Simulation summary

1. Sn₂InLa₆ (space group #189), (10-10) surface plane, 15.0 Å thin film: HSE06 average DOS within approximately ±0.2 eV of the Fermi level 1.173 states/eV per atom
2. ZnCd₅Mg₂S₈ (space group #8), neutral Mg self-interstitial, supercell size: 32 atoms, reference: pure elements: PBEsol defect formation energy 1.46 eV
3. Y4CSn2 (space group I4/mmm), neutral Sn vacancy, 35-atom cell, from the pure elements: PBEsol defect formation energy 3.56 eV
4. CoMnS₂ (space group #115), 2D sheet, 2L: r²SCAN+D3(BJ) work function φ 4.99 eV